DFT results

Compound & Space group & Case & observed & Theory & Remark & Result \\
\hline
Ga₂PSb & R3m & - & - & r2SCAN & - & electronic DOS in a window of about ±0.2 eV centered on the Fermi energy 0.019 states/eV per atom \\
PNO & Cc & +1.5% biaxial strain in the (001) plane & - & HSE12s & - & computed Eg (direct) 7.425 eV \\
magnesium mercury zinc selenide (Mg₂HgZnSe₄) & P4̄m2 & - & - & BEEF-vdW & - & conduction-band effective mass 0.12 m₀ \\
Hf-Ti-Au compound HfTiAu₂ & P4mm & at 5 GPa & - & r²SCAN+SOC & - & electronic DOS in a window of about ±0.2 eV centered on the Fermi energy 0.479 states/eV per atom; avg. Fermi velocity vF 4.543 10⁵ m/s \\
rubidium gold chloride (Rb₂AuCl) & Cmcm & -1.2% uniaxial strain along [010] & - & PET-OMAD-S (machine-learned potential) & - & elastic strain energy 0.348 meV/atom; tension-positive uniaxial stress -0.271 GPa \\
Mo-Ru compound MoRu & P6̄m2 & - & - & optB88-vdW & without LO-TO splitting & top zone-centre optical mode 150 1/cm \\
Na3PoF & Pm-3m & - & - & LDA & - & cell volume per atom 20.4 Å³/atom \\
Cu₂GaInS₃Se & Cm & - & - & r2SCAN & - & conduction-band effective mass 0.11 m₀ \\
K₃SbSe₃ & R3m & on the lattice of K3SbTe3 & - & HSE06 & - & computed Eg (direct) 3.001 eV \\
MgZn2Se3 & Imm2 & - & - & r2SCAN & - & computed band gap 2.29 eV \\
Zr-Fe-In compound Zr₂FeIn & P4/mmm & - & - & HSE06 & doubtful: it relaxed to a cell whose proportions differ from the given one's by over 8% & E_form -0.20 eV/atom \\
La₂O₃ (lanthanum oxide) & P3̄m1 & at 8 GPa & La2O3 (P-3m1) at ambient pressure: electronic permittivity = 4 (from refractive index squared), refractive index = 2 & r2SCAN & - & minimum optical phonon frequency ω_min at the Γ point (imaginary modes negative) 113.1 1/cm; average high-frequency dielectric constant 4.550; directionally averaged long-wavelength refractive index 2.133; double refraction (ne − no) -0.016 \\
L12 TiCo3 & Pm-3m & -1.2% biaxial strain in the (110) plane & - & PET-OMat-S (machine-learned potential) & - & elastic strain energy 3.685 meV/atom; ⟨σ∥⟩ (tension positive) -4.484 GPa \\
GaS & R3m & -1.5% biaxial strain in the (0001) plane & unstrained GaS (hexagonal, P63/mmc): smallest direct gap = 3.05 eV & r²SCAN0 & - & computed Eg (direct) 4.144 eV \\
AlCl₅H₂ & P1 & - & - & rVV10 & - & E_form -1.13 eV/atom \\
KGaGeBrCl5 & P1 & - & - & PBEsol & - & E_form -1.22 eV/atom \\